Compound & System & Method & Result \\
\hline
gaseous ReCp(CO)2(SMe2) & - & PBE0-D3(BJ) & dipole moment 4.28 D; HOMO energy -5.64 eV; calculated HOMO-LUMO gap 5.26 eV; zero-point energy 473.2 kJ/mol; standard entropy at 298 K 507 J/(mol K); harmonic wavenumber of the strongest infrared band 1980 cm-1 \\
gaseous SnMe(NMe2) & name: (dimethylamido)(methyl)tin & ωB97M-V without VV10//ωB97X-D3(BJ) & dipole moment 0.50 D \\
gaseous Pd(iPr-amd)2 & iPr-amd: N,N'-diisopropylacetamidinato & PBE0-D3(BJ) & dipole moment 0.00 D; HOMO energy -5.11 eV; calculated HOMO-LUMO gap 4.72 eV; zero-point energy 1285.6 kJ/mol; standard entropy at 298 K 737 J/(mol K); harmonic wavenumber of the strongest infrared band 1589 cm-1 \\
an isolated pair of neutral In and Sn atoms & lowest electronic state found, positive if the Sn end is positive & scalar-relativistic r2SCAN & dipole moment (2.4 Å apart) -0.59 D \\
gaseous CFCOH & - & PBE0-D3(BJ) & dipole moment 1.94 D; HOMO energy -7.25 eV; calculated HOMO-LUMO gap 6.72 eV; zero-point energy 66.4 kJ/mol; standard entropy at 298 K 272 J/(mol K) \\
single gas-phase pair of neutral In and Te atoms & sign convention: + for a positive Te end, state: lowest found & scalar-relativistic r2SCAN & dipole moment (0.8 Å apart) -0.27 D; dipole moment (0.9 Å apart) 0.22 D; dipole moment (1 Å apart) 0.61 D; dipole moment (1.1 Å apart) 0.82 D; dipole moment (1.2 Å apart) 0.68 D; dipole moment (1.3 Å apart) 0.42 D \\
gaseous NbBr4 & - & PBE0-D3(BJ) & dipole moment 0.00 D; HOMO energy -6.22 eV; calculated HOMO-LUMO gap 2.40 eV; zero-point energy 9.0 kJ/mol; standard entropy at 298 K 412 J/(mol K) \\
gaseous Ni(CO)3(PEt3) & - & PBE0-D3(BJ) & dipole moment 4.59 D; HOMO energy -6.27 eV; calculated HOMO-LUMO gap 5.83 eV; zero-point energy 591.7 kJ/mol; standard entropy at 298 K 585 J/(mol K); harmonic wavenumber of the strongest infrared band 2094 cm-1 \\
gaseous GeO & name: germanium monoxide & ωB97M-V without VV10//ωB97X-D3(BJ) & dipole moment 3.66 D \\
gaseous Si(iBu)(NMe2)3 & - & PBE0-D3(BJ) & dipole moment 0.38 D; HOMO energy -5.73 eV; calculated HOMO-LUMO gap 5.47 eV; zero-point energy 976.2 kJ/mol; standard entropy at 298 K 597 J/(mol K); harmonic wavenumber of the strongest infrared band 1021 cm-1 \\
single gas-phase pair of neutral Xe and Ta atoms & sign convention: + for a positive Ta end, state: lowest found & scalar-relativistic r2SCAN & dipole moment (1.5 Å apart) -0.26 D; dipole moment (1.6 Å apart) -0.36 D; dipole moment (1.8 Å apart) -0.31 D; dipole moment (2 Å apart) -0.70 D; dipole moment (2.2 Å apart) -1.15 D; dipole moment (2.4 Å apart) -1.53 D \\
single gas-phase pair of neutral Na and La atoms & sign convention: + for a positive La end, state: lowest found & scalar-relativistic r2SCAN & dipole moment (0.2 Å apart) -1.09 D; dipole moment (0.25 Å apart) -1.79 D; dipole moment (0.3 Å apart) -3.75 D; dipole moment (0.35 Å apart) -3.36 D; dipole moment (0.4 Å apart) -2.78 D; dipole moment (0.45 Å apart) -1.10 D \\
gaseous TiF(NMe2)3 & - & PBE0-D3(BJ) & dipole moment 2.25 D; HOMO energy -6.18 eV; calculated HOMO-LUMO gap 5.61 eV; zero-point energy 648.9 kJ/mol; standard entropy at 298 K 537 J/(mol K); harmonic wavenumber of the strongest infrared band 2976 cm-1 \\
gaseous SiH2ClF & - & ωB97X-D3(BJ) & dipole moment 1.38 D \\
gaseous ZnHCl & - & ωB97X-D3(BJ) & dipole moment 1.77 D \\
gaseous Ga(NEtMe)2 & name: bis(ethylmethylamido)gallium & ωB97M-V without VV10//ωB97X-D3(BJ) & dipole moment 0.35 D \\